the TiGa3/ZnO(000-1) metal-semiconductor junction was studied in r2SCAN, where its interface energy per unit area equals -1.39 J m-2.